Crystal  Space group  Case  Theory  Lattice constant a [Å]  Lattice constant c [Å]  Density [g/cm³]  Mean distance to the nearest neighbour [Å]  Shortest distance from In to its first shell of neighbours [Å]  Longest distance from In to its first shell of neighbours [Å]
Al2In2Sc3N7  R-3m  under biaxial strain of +2% in the (0001) plane  HSE06 hybrid DFT  3.181  53.17  5.521  2.211  2.287  2.311